rVV10 predicts that trigonal ZrSn3Se8 (space group P-3m1, no. 164) has a theoretical density of 5.563 g/cc, an average nearest-neighbour interatomic distance of 2.766 Å, a unit-cell parameter a of 3.900 Å, a c of 24.45 Å and a mean distance between the zirconium site and the 6 closest atoms of 2.742 Å. DFT-PBE gives Ru3Ag (space group Immm) a theoretical density of 11.20 g/cc, an average nearest-neighbour interatomic distance of 2.584 Å, a unit-cell parameter a of 2.743 Å, a unit-cell edge length b of 4.601 Å, a c of 9.656 Å and a mean distance between the silver site and the 14 closest atoms of 2.916 Å. DFT-r2SCAN gives Ge2V2O5 (space group P-3m1) a D(E) averaged from about 0.2 eV below to about 0.2 eV above E_F of 0.418 states/eV per atom, a spin polarisation in the vicinity of the Fermi level of 68.89 % and a maximum local spin moment of 1.158 μB. DFT-PBE predicts that a two-dimensional (2D) nanosheet of TiSnS4 (biaxial strain ε_∥ = -2%) (remark: doubtful) has a work function Φ of 6.23 eV. DFT-PBEsol gives trigonal In3Ga2AlN6 (space group P3m1, no. 156) a computed min. direct gap of 0.432 eV. LAK predicts that monoclinic ZrTiWSi6 (space group P2, no. 3) (biaxially strained by -1.5% in the (001) plane) has a computed band gap E_g of 0.00 eV. RPBE gives hexagonal TaNbC2 (space group P-6, no. 174) a D(E) averaged from about 0.4 eV below to about 0.4 eV above E_F of 0.526 states/eV per atom. DFT-PBEsol predicts that a two-dimensional (2D) nanosheet of PdTa2S4Se2 (biaxial strain ε_∥ = +0.5%) has a D(E) averaged from about 0.2 eV below to about 0.2 eV above E_F of 0.136 states/eV per atom.